When an isolated Ta solute atom in LaRh3Si2 in Imma is calculated with DFT-r2SCAN (remark: it replaces Si; with a chemical potential of -2.19 eV for the replaced atom), the solution energy relative to the elemental solute is 0.15 eV.

When an isolated Sn solute atom in AsCu3S4 in P-43m is calculated with DFT-r2SCAN (remark: it replaces As; with a chemical potential of -0.7 eV for the replaced atom), the solution energy relative to the elemental solute is -2.02 eV.

We ran DFT-r2SCAN on an isolated Se solute atom in B2 AuSc (remark: it replaces Au; with a chemical potential of -1.28 eV for the replaced atom) and found that its solution energy relative to the elemental solute is -2.16 eV.

When a dilute hafnium-on-ruthenium substitution (Hf(Ru)) in rutile ruthenium(IV) oxide is calculated with DFT-r2SCAN (remark: with a chemical potential of -1.38 eV for the replaced atom), the solution energy relative to the elemental solute is -8.17 eV.